Computed values

At the a mean-field microkinetic model on optB88-vdW//rev-vdW-DF2 (worse than guessing on published processes) level, thermal Ru ALD (precursor: Ru(cymene)(chd), reactant: (CH3)2NNH2, substrate: Ru(0001)) (doses: 10 Pa for 2 s then 100 Pa for 10 s, with 5 s purges, chd: 1,3-cyclohexadiene, cymene: p-cymene) (remark: this model missed its lab check; the model has no sink for the precursor's carbon, so any that stays limits growth; no growth of Ru, with solid C favoured; that may be false, as this functional puts deposition too far uphill) shows a net Ru GPC at 100 °C of 0.00 atoms/nm², a net Ru GPC at 200 °C of 0.00 atoms/nm² and a net Ru GPC at 300 °C of 0.00 atoms/nm².

According to a mean-field microkinetic model on r2SCAN+rVV10//rev-vdW-DF2 (worse than guessing on published processes), the RuF5–purge–SiH2Cl2–purge sequence for thermal atomic layer deposition of RuSi on RuSi(110) (CsCl prototype, Ru/Si surface termination) (doses: 10 Pa for 2 s then 100 Pa for 10 s, with 5 s purges) (remark: this model missed its lab check; some by-products' volatility is assumed; saturation is unsure, as dense layers rebuild the surface; self-limited growth, off the film's composition; the amount may depend on the film's assumed reach) has a net Ru GPC at 200 °C of 8.4 atoms/nm², a net Si GPC at 200 °C of 13 atoms/nm², a net Ru GPC at 300 °C of 9.8 atoms/nm², a net Si GPC at 300 °C of 15 atoms/nm², a net Ru GPC at 400 °C of 9.3 atoms/nm² and a net Si GPC at 400 °C of 14 atoms/nm².